Calculated properties

When the Nb6RuZn(211) surface (Pm-3, cubic) is calculated with r²SCAN, the γ_surf is 2.55 J/m2.